Computed values

* C₃H₉AsN₆O₄ (P1̄, no. 2): r²SCAN+rVV10 average volume of carbon atoms by Bader partitioning 4.5 Å3, average volume of hydrogen atoms by Bader partitioning 2.4 Å3, average volume of arsenic atoms by Bader partitioning 8.1 Å3, average volume of oxygen atoms by Bader partitioning 17.4 Å3, average volume of nitrogen atoms by Bader partitioning 15.8 Å3
* Ba₂Ag₃SnSb₄ (P4̄m2, no. 115): r²SCAN+rVV10 average volume of barium atoms by Bader partitioning 28.7 Å3, average volume of silver atoms by Bader partitioning 23.1 Å3, average volume of tin atoms by Bader partitioning 27.8 Å3, average volume of antimony atoms by Bader partitioning 32.4 Å3
* Sr3Zn2Al4 (C2/m): r2SCAN average volume of strontium atoms by Bader partitioning 20.6 Å3, average volume of zinc atoms by Bader partitioning 28.1 Å3, average volume of aluminum atoms by Bader partitioning 28.5 Å3
* ScHf2InC (P4/mmm): r2SCAN average volume of scandium atoms by Bader partitioning 11.2 Å3, average volume of hafnium atoms by Bader partitioning 16.6 Å3, average volume of indium atoms by Bader partitioning 31.8 Å3, average volume of carbon atoms by Bader partitioning 15.4 Å3
* Rb₂CuF₅ (P4/mmm, no. 123): r2SCAN average volume of rubidium atoms by Bader partitioning 24.8 Å3, average volume of copper atoms by Bader partitioning 6.9 Å3, average volume of fluorine atoms by Bader partitioning 14.9 Å3
* W₄Mo₅ (I4/mmm, no. 139): r2SCAN average volume of tungsten atoms by Bader partitioning 16.5 Å3, average volume of molybdenum atoms by Bader partitioning 15.2 Å3
* Rb₄Ce₃PrS₈ (R3̄m, no. 166): r²SCAN+rVV10 average volume of rubidium atoms by Bader partitioning 28.2 Å3, average volume of cerium atoms by Bader partitioning 20.8 Å3, average volume of praseodymium atoms by Bader partitioning 20.2 Å3, average volume of sulfur atoms by Bader partitioning 34.8 Å3
* caesium (Im3̄m, no. 229): r2SCAN average volume of cesium atoms by Bader partitioning 120.2 Å3
* double perovskite Ca₂CoReO₆: r²SCAN+U average volume of calcium atoms by Bader partitioning 11.3 Å3, average volume of cobalt atoms by Bader partitioning 9.0 Å3, average volume of rhenium atoms by Bader partitioning 9.2 Å3, average volume of oxygen atoms by Bader partitioning 12.5 Å3
* KScI₄ (C2/c, no. 15): r²SCAN+rVV10 average volume of potassium atoms by Bader partitioning 22.6 Å3, average volume of scandium atoms by Bader partitioning 11.4 Å3, average volume of iodine atoms by Bader partitioning 51.0 Å3
* Mg6AgGa3 (P21/m): r2SCAN average volume of magnesium atoms by Bader partitioning 7.6 Å3, average volume of silver atoms by Bader partitioning 35.8 Å3, average volume of gallium atoms by Bader partitioning 36.3 Å3
* La₄SiO₈ (Pnma, no. 62): r2SCAN average volume of lanthanum atoms by Bader partitioning 18.8 Å3, average volume of silicon atoms by Bader partitioning 2.9 Å3, average volume of oxygen atoms by Bader partitioning 15.3 Å3
* Ta₃PdCu (I4mm, no. 107): r2SCAN average volume of tantalum atoms by Bader partitioning 16.4 Å3, average volume of palladium atoms by Bader partitioning 17.9 Å3, average volume of copper atoms by Bader partitioning 13.5 Å3
* V2WMo (P4/mmm): r2SCAN average volume of vanadium atoms by Bader partitioning 10.4 Å3, average volume of tungsten atoms by Bader partitioning 18.9 Å3, average volume of molybdenum atoms by Bader partitioning 17.6 Å3
* Rb₄LiAg₃F₁₂ (Im3̄m, no. 229): r2SCAN average volume of rubidium atoms by Bader partitioning 24.1 Å3, average volume of lithium atoms by Bader partitioning 3.5 Å3, average volume of silver atoms by Bader partitioning 13.2 Å3, average volume of fluorine atoms by Bader partitioning 14.7 Å3
* CuAu₁₂Al₆ (R3̄, no. 148): r2SCAN average volume of copper atoms by Bader partitioning 11.4 Å3, average volume of gold atoms by Bader partitioning 22.6 Å3, average volume of aluminum atoms by Bader partitioning 6.7 Å3
* LaCuSnS3 (Pnma): r2SCAN average volume of lanthanum atoms by Bader partitioning 20.7 Å3, average volume of copper atoms by Bader partitioning 13.2 Å3, average volume of tin atoms by Bader partitioning 22.6 Å3, average volume of sulfur atoms by Bader partitioning 25.5 Å3
* Ga₂CrTe₄ (P3̄m1, no. 164): r²SCAN+rVV10 average volume of gallium atoms by Bader partitioning 18.9 Å3, average volume of chromium atoms by Bader partitioning 13.1 Å3, average volume of tellurium atoms by Bader partitioning 38.8 Å3
* La₂ScAs₂ (P4/mbm, no. 127): r²SCAN+rVV10 average volume of lanthanum atoms by Bader partitioning 23.4 Å3, average volume of scandium atoms by Bader partitioning 20.8 Å3, average volume of arsenic atoms by Bader partitioning 30.7 Å3
* C₅H₈N₂O₅ (P1̄, no. 2): r²SCAN+rVV10 average volume of carbon atoms by Bader partitioning 5.6 Å3, average volume of hydrogen atoms by Bader partitioning 3.4 Å3, average volume of oxygen atoms by Bader partitioning 16.2 Å3, average volume of nitrogen atoms by Bader partitioning 14.5 Å3
* YTi₄N₆ (Cmcm, no. 63): r2SCAN average volume of yttrium atoms by Bader partitioning 11.8 Å3, average volume of titanium atoms by Bader partitioning 7.5 Å3, average volume of nitrogen atoms by Bader partitioning 12.3 Å3
* CeAuSn (P6₃mc, no. 186): r2SCAN average volume of cerium atoms by Bader partitioning 21.9 Å3, average volume of gold atoms by Bader partitioning 27.9 Å3, average volume of tin atoms by Bader partitioning 26.4 Å3
* Ca2ScRuO6 (P21/c): r2SCAN average volume of calcium atoms by Bader partitioning 11.5 Å3, average volume of scandium atoms by Bader partitioning 8.1 Å3, average volume of ruthenium atoms by Bader partitioning 9.7 Å3, average volume of oxygen atoms by Bader partitioning 12.9 Å3
* C₅H₉N₅S (P2₁/c, no. 14): r²SCAN+rVV10 average volume of carbon atoms by Bader partitioning 7.3 Å3, average volume of hydrogen atoms by Bader partitioning 4.1 Å3, average volume of nitrogen atoms by Bader partitioning 15.6 Å3, average volume of sulfur atoms by Bader partitioning 23.5 Å3
* Rb4IrO4 (I4/m): r2SCAN average volume of rubidium atoms by Bader partitioning 25.5 Å3, average volume of iridium atoms by Bader partitioning 21.9 Å3, average volume of oxygen atoms by Bader partitioning 16.1 Å3
* Lu5NiPb3 (P63/mcm): r2SCAN average volume of lutetium atoms by Bader partitioning 17.3 Å3, average volume of nickel atoms by Bader partitioning 22.9 Å3, average volume of lead atoms by Bader partitioning 38.6 Å3
* C₁₀H₅FO₃ (P1̄, no. 2): r²SCAN+rVV10 average volume of carbon atoms by Bader partitioning 9.1 Å3, average volume of hydrogen atoms by Bader partitioning 5.7 Å3, average volume of oxygen atoms by Bader partitioning 16.1 Å3, average volume of fluorine atoms by Bader partitioning 15.2 Å3
* Rb2Pu3TiO12 (R-3): r²SCAN+U average volume of rubidium atoms by Bader partitioning 30.4 Å3, average volume of plutonium atoms by Bader partitioning 14.2 Å3, average volume of titanium atoms by Bader partitioning 6.8 Å3, average volume of oxygen atoms by Bader partitioning 16.2 Å3
* paradamite (Zn₂(AsO₄)(OH)): r2SCAN average volume of zinc atoms by Bader partitioning 10.1 Å3, average volume of hydrogen atoms by Bader partitioning 2.1 Å3, average volume of arsenic atoms by Bader partitioning 7.5 Å3, average volume of oxygen atoms by Bader partitioning 14.6 Å3
* Li₂Ta₂Ir₂GaAl (P4̄m2, no. 115): r2SCAN average volume of lithium atoms by Bader partitioning 3.0 Å3, average volume of tantalum atoms by Bader partitioning 15.1 Å3, average volume of iridium atoms by Bader partitioning 28.3 Å3, average volume of gallium atoms by Bader partitioning 14.9 Å3, average volume of aluminum atoms by Bader partitioning 7.1 Å3
* RbBaMoF₆ (P3̄1c, no. 163): r²SCAN+U average volume of rubidium atoms by Bader partitioning 26.7 Å3, average volume of barium atoms by Bader partitioning 27.5 Å3, average volume of molybdenum atoms by Bader partitioning 13.4 Å3, average volume of fluorine atoms by Bader partitioning 17.1 Å3
* ulexite (NaCaB₅O₆(OH)₆·5H₂O): r²SCAN+rVV10 average volume of sodium atoms by Bader partitioning 8.2 Å3, average volume of calcium atoms by Bader partitioning 11.6 Å3, average volume of hydrogen atoms by Bader partitioning 1.8 Å3, average volume of boron atoms by Bader partitioning 1.3 Å3, average volume of oxygen atoms by Bader partitioning 16.0 Å3